Calculated properties

At the r2SCAN meta-GGA level, HfSiC$_2$ in #8 shows a mean Hf-site bond distance (CN = 4) of 2.155 Å.